Simulation summary

compound, system, functional, remark, result
aluminium nitride (AlN), interstitial silicon atom (Si_i), DFT (r2SCAN), the guest may have taken a host atom's site, Bader charge of the Si atom (defect charge +4) 3.13 e
H-passivated GaN(0001) (2×2) surface with N adatoms, "neutral Si atom on Ga's site, lateral cell area of 1.05 nm²", r2SCAN+rVV10, the polar slab has an unscreened field, Bader charge of the Si atom (in the top atomic layer (a covered site)) 3.09 e; Bader charge of the Si atom (in the top atomic layer (a site that bears an adatom)) 3.04 e; Bader charge of the Si atom (in the third atomic layer) 3.15 e; Bader charge of the Si atom (in the fifth atomic layer) 3.14 e
a-SiO2 with free OH at 1.4 per nm², "top Si atom (originally bonded to 4 O) carrying 2 CH3COO (the surface has 2 H on its O atoms), A = 1.45 nm² per surface cell", r2SCAN+rVV10, "another bridge of the slab opens too; one patch of a glass that a learned potential made; the site is in a strained three-membered ring; the surface is metastable, as it has a lower form", Bader charge of the Si atom 3.34 e; total Bader charge of the ligands -1.66 e; outward displacement of the Si atom -0.35 Å; length of the Si atom's shortest bond to the surface 1.58 Å; number of the Si atom's remaining bonds to the surface 2
Si on Ti's site in a stack of monoclinic HfO2(001) between Ti3AlC(001) electrodes, "in the outermost electrode layer at interface 1, site coordinated by 4 Al, 1 C and 1 O, areal density 7.5×10¹³ cm⁻²", LAK, one site in one model; includes another atom's leaving its site, Bader charge of the Si atom -0.64 e
ζ-niobia, interstitial silicon atom (Si_i), DFT (r2SCAN), -, Bader charge of the Si atom (defect charge +4) 3.34 e